DFT results

Ce₂GeLaN₅ [I4/mcm, No. 140] | r²SCAN | VB1–VB2 splitting 0.22 eV
Fe₁₅GaGe₄ [P4/mmm, No. 123] | r²SCAN | relative change in magnetic moment per unit volumetric strain, (dM/M)/(dV/V) 0.64 | B 163 GPa
Ca₂Ge₃Ir [Fmmm, No. 69] | r²SCAN | volume-normalized absorption cross section of a small nanosphere in water (400–700 nm) 16 μm²/μm³ | volume-normalized absorption cross section of a small nanosphere in water (700–1350 nm) 5.2 μm²/μm³
Ca₂H₈Hf [Imm2, No. 44] | r²SCAN shifted to the HSE06 gap | index of refraction for a-polarized light (589 nm) 2.32 | refractive index n_b at 589 nm 2.42 | refractive index n_c at 589 nm 2.34
GeNiSe₃ [C2/m, No. 12] | r²SCAN+rVV10 | VB1–VB2 splitting 0.23 eV
HfNb₂Pd₅Pt₄ [I4/mmm, No. 139] | r²SCAN | magnitude of C_Q(Nb) 29.0 MHz | highest-frequency Nb NQR line 4.84 MHz
Cs₂Ga₂P₂S₉ [Pmn2₁, No. 31] | r²SCAN+rVV10 | S 3p orbital occupancy per atom 4.6 | centroid of the occupied S 3p PDOS (E_VBM = 0) -2.11 eV
BaO₈Ta₅ [P4/m, No. 83] | r²SCAN | plasma frequency ω_p 2.42 eV | r.m.s. Fermi speed 4.77 ×10⁵ m/s | resistivity–mean free path product (ρλ) 41.6 ×10⁻¹⁶ Ω m² | smallest intraband plasma frequency 2.12 eV | maximum plasma frequency 2.94 eV | ρλ along the most favorable axis 33.7 ×10⁻¹⁶ Ω m²
Rh₂RuZr₃ [P4/mmm, No. 123] | r²SCAN | average Bader volume per Zr atom 13.4 Å^3 | average Bader volume per Ru atom 21.8 Å^3 | average Bader volume per Rh atom 21.6 Å^3
RuSc₄Zr [P4/mmm, No. 123] | r²SCAN | bare Drude plasma energy 2.93 eV | minimum unscreened plasma energy over polarizations 2.35 eV | energy of the lowest plasmon mode 13.17 eV | LSPR quality factor −ε′/ε″ (λ = 633 nm) 0.15 | solar absorptance of an opaque sample 44 % | visible light transmittance of a 10 nm film 33 %
CsEuO₂ [P6₃/mmc, No. 194] | r²SCAN shifted to the HSE06 gap | RI at 589 nm (polarization ⊥ c) 1.98 | refractive index n_c at 589 nm 1.87
BiCaPd₁₄ [P4/mmm, No. 123] | r²SCAN | D(E_F) with spin-orbit interaction 1.13 per eV per atom
GeHg₂S [R3m, No. 160] | r²SCAN+rVV10 | electron effective mass for density of states calculations 0.72 m0 | effective density of states in the conduction band at 300 K 1.5e+19 per cm³ | CB1–CB2 separation 0.85 eV | hole effective mass m_h* 0.42 m0 | hole density-of-states effective mass 2.0 m0 | effective density of states for holes at T = 300 K 7.2e+19 per cm³
Cr2RuSe4 [P-1] | r²SCAN | effective mass of electrons 4.20 m0
CFN₂V [Cmcm, No. 63] | r²SCAN | mean combined spin moment of each V atom and the polarization it induces 1.91 μB
Ba₃MgS₆U [R-3c, No. 167] | r²SCAN+rVV10 shifted to the HSE06 gap | static refractive index n(0) 2.23 | optical dielectric constant 4.95 | n at 589 nm 2.32 | long-wavelength birefringence 0.091 | 589 nm birefringence 0.115 | direct absorption onset at α = 1 μm⁻¹ 2.59 eV